Simulation summary

When Pb2ScBiO6 (R-3) (-0.75% uniaxial strain along [0001]) is calculated with SevenNet-l3i5+D3(BJ) (machine-learned potential), the energy relative to the unstrained structure is 0.338 meV per atom and the uniaxial stress σ (positive in tension) is -1.020 GPa.
When AuRhGeS4 (Imma) (-0.75% biaxial strain in the (100) plane) is calculated with DFT (PBEsol), the energy relative to the unstrained structure is 1.176 meV per atom and the average in-plane stress (tensile positive) is -1.292 GPa.
When SrGaSiH (P3m1) (biaxial ε_∥ = -1.2%, (10-10) plane) is calculated with SOGGA, the energy relative to the unstrained structure is 2.022 meV per atom and the average in-plane stress (tensile positive) is -1.489 GPa.
We ran DFT (PBEsol) on GaSc2N3 (Cmcm) (biaxial ε_∥ = -3%, (100) plane) and found that its energy relative to the unstrained structure is 18.01 meV per atom and its average in-plane stress (tensile positive) is -7.532 GPa.
When In3AlAs2Sb2 (P-4m2) (+2.4% strain applied along the [100] axis) is calculated with r2SCAN meta-GGA, the energy relative to the unstrained structure is 3.828 meV per atom and the uniaxial stress σ (positive in tension) is 1.696 GPa.
We ran PET-OMat-S (machine-learned potential) on Ru2B3 (P63/mmc) ([11-20]–[0001] shear strain: +3.38%) and found that its energy relative to the unstrained structure is 6.563 meV per atom and its shearing stress is 6.509 GPa.
We ran r2SCAN meta-GGA on ilmenite-type LiNbO3 (R-3) (+1.8% shear strain between [1-100] and [0001]) and found that its energy relative to the unstrained structure is 0.246 meV per atom and its shearing stress is 0.379 GPa.
When ZrSn2S4Se2 (C2/m) (biaxial ε_∥ = +3%, (001) plane) is calculated with rev-vdW-DF2, the energy relative to the unstrained structure is 15.49 meV per atom and the average in-plane stress (tensile positive) is 3.168 GPa.
We ran PET-OMat-S (machine-learned potential) on wurtzite cadmium monoxide (uniaxial strain ∥ [11-20]: +2%, transverse dimensions constant) and found that its energy relative to the unstrained structure is 2.538 meV per atom and its uniaxial stress σ (positive in tension) is 2.383 GPa.
We ran MACE-MPA-0+D3(BJ) (machine-learned potential) on WMoSSe3 (Pm) (+0.8% strain applied along the [010] axis) and found that its energy relative to the unstrained structure is 0.772 meV per atom and its uniaxial stress σ (positive in tension) is 1.537 GPa.
We ran r2SCAN meta-GGA on Ag3InP2O8 (C2/m) (biaxial ε_∥ = -1.5%, (001) plane) and found that its energy relative to the unstrained structure is 1.815 meV per atom and its average in-plane stress (tensile positive) is -1.479 GPa.
When AlGaTe2 (P4/nmm) (-1% biaxial strain in the (001) plane) is calculated with DFT (PBEsol), the energy relative to the unstrained structure is 2.240 meV per atom and the average in-plane stress (tensile positive) is -1.480 GPa.